Q: What does LDA give for HfZrTiTe6 (P3m1) (+1.5% biaxial strain in the (0001) plane, other dimensions held)?
A: The average DOS within approximately ±0.2 eV of the Fermi level is 0.389 states/eV per atom.

Task: estimate the PET-OMat-S+D3(BJ) (machine-learned potential) result for Hf2N2O (I4/mmm).
Answer: average volume per atom 17.2 Å³/atom